DFT results

We ran rev-vdW-DF2 on the band of the Si-N stretch of N bonded to two C and Si (mixed with the skeletal bend at Si bonded to two C, N and O; skeletal bend at N bonded to two C and Si; one mode per cell) at the reacting site after the step O-H* + SiMe3(NC4H8) → O-SiMe2(NC4H8)* + CH4 on amorphous SiO2 with 4.1 OH per nm² (1.5 nm² cell) (remark: one small patch, and a learned potential made the glass; the product may have lower forms) and found that its average length of the bonds undergoing the stretching vibration is 1.783 Å.